Computed values

Calculations on an isolated system of one neutral aluminum atom and one neutral calcium atom (lowest state identified, atoms colliding head-on, vs. initial relative kinetic energy) with scalar-relativistic r2SCAN (remark: not checked against measurements) yield a distance of closest approach (at 1 eV) of 2.117 Å, a distance of closest approach (at 3 eV) of 1.903 Å, a distance of closest approach (at 10 eV) of 1.548 Å, a distance of closest approach (at 30 eV) of 1.243 Å, a distance of closest approach (at 100 eV) of 0.937 Å and a distance of closest approach (at 300 eV) of 0.646 Å.

With scalar-relativistic MP2, we obtain for an isolated system of one neutral zirconium atom and one neutral lead atom (lowest state identified, atoms colliding head-on, vs. initial relative kinetic energy) (remark: not checked against measurements; lacks spin-orbit coupling, which matters here) a distance of closest approach (at 1 eV) of 2.107 Å, a distance of closest approach (at 3 eV) of 2.023 Å, a distance of closest approach (at 30 eV) of 1.564 Å and a distance of closest approach (at 100 eV) of 1.258 Å.